Simulation summary

As1 Cu2 S1 Se2 (Cmc21), (010)-oriented surface, 7.3 Å film by HSE12 => work function 6.03 eV
Mg3Zn9Al2 (Immm) by PBEsol => calculated band gap 0.00 eV
Pb5S2SeTe2 (Imm2), Br substituting for S (site 1 of 2), 10% Br by r2SCAN => lattice constant a 4.420 Å, lattice constant b 6.331 Å, lattice constant c 22.12 Å, mean distance from the doped site to its 6 nearest neighbours 3.286 Å, change in volume per atom 1.539 %
Pb4 Se3 Te1 (P21/m), (100)-oriented surface, 10.1 Å film by PBEsol (remark: doubtful: the cells may differ in a second way, such as a distortion that only some of them made, so their differences needn't come from the stated change) => electron affinity 3.63 eV